crystal & functional & remark & result \\
\hline
tetragonal ZnF2(101)/cubic CrN(100) & r2SCAN+rVV10 & - & work of separation 1.45 J/m²; shortest distance across 2.01 Å; interface dipole 0.63 eV \\
Al(111) on YF3(001) (β-YF3 structure) & r2SCAN+rVV10 & this method failed a lab check: a work of adhesion's change between two substrates & work of separation 0.57 J/m²; work of adhesion (at most twice the metal's surface energy) 0.57 J/m²; contact angle 117 degrees \\
orthorhombic SrZrO3(010)/tetragonal BaTiO3(100) & r2SCAN+rVV10 & - & work of separation 3.10 J/m²; shortest distance across 1.92 Å; interface dipole -2.87 eV \\
rhombohedral Zr3O(0001)/rhombohedral Ni3S2(10-11) & r2SCAN+rVV10 & - & work of separation 3.72 J/m²; shortest distance across 2.47 Å; contact potential -0.30 eV \\
delafossite PtCoO2(0001)/Mn5Si3-type Ti5Si3(0001) & r2SCAN+rVV10 & - & work of separation 6.78 J/m²; shortest distance across 2.38 Å; contact potential 2.04 eV \\
tetragonal CuAlS2(110)/cubic Y2O3(110) & r2SCAN+rVV10 & - & work of separation 1.77 J/m²; shortest distance across 1.75 Å; interface dipole 3.41 eV \\
orthorhombic ZrGe2(010)/tetragonal MoSi2(110) & r2SCAN+rVV10 & - & work of separation 3.28 J/m²; shortest distance across 2.62 Å; contact potential -0.54 eV \\
monoclinic MgV2O6(001)/trigonal Te(10-10) & r2SCAN+rVV10 & - & work of separation 0.27 J/m²; shortest distance across 3.19 Å; interface dipole 0.08 eV \\
Be(0001)/MgB-terminated MgB2(10−14) & r2SCAN+rVV10 & - & work of separation 2.40 J/m²; work of adhesion (at most twice the metal's surface energy) 2.40 J/m²; contact angle 78 degrees; spacing 1.55 Å \\
F-43m AlSb(110) on P-4m2 InGaSb2(100) [zincblende (110)], fit 3 & r2SCAN+rVV10 & - & work of separation 0.85 J/m²; shortest distance across 2.51 Å; interface dipole 0.01 eV \\
Au(111) on MgF2(110) (rutile structure) & r2SCAN+rVV10 & this method failed a lab check: a work of adhesion's change between two substrates & work of separation 0.44 J/m²; work of adhesion (at most twice the metal's surface energy) 0.44 J/m²; contact angle 130 degrees \\
cubic La(111)/rhombohedral AgScO2(01-12) & r2SCAN+rVV10 & this method failed a lab check: work of separation & work of separation 2.89 J/m² \\